First-principles data

DFT-LDA predicts that PbSi3Ge8 [P1] (remark: doubtful: it includes the strain energy of another functional's geometry) has an E_mix (ref. PbGe2 and SiGe2, both Imm2) of 19.00 meV/atom. AM05 gives PbSiGe4 [Cc] (remark: doubtful: it includes the strain energy of another functional's geometry) an E_mix (ref. PbGe2 and SiGe2, both Imm2) of 19.40 meV/atom.